| formula | case | functional | remark | ⁷¹Ga quadrupolar coupling constant C_Q [MHz] | electric field gradient asymmetry parameter |
|---|---|---|---|---|---|
| amorphous In-Ga-Zn-O (In:Ga:Zn = 3:1:1) | Ga atom (bonded to 5 O; to 6 O without the defect; 2.24 Å from the defect) at an O vacancy holding two H (charge +2; as one H on metal and a hydroxyl; the missing O was bonded to 1 In and 2 Ga; nearest metals Ga at 1.9 Å, Ga at 2.2 Å, In at 2.8 Å, In at 3.4 Å and In at 3.5 Å) | r²SCAN | such values missed their lab check; a learned potential made the glass | 21.6 | 0.64 |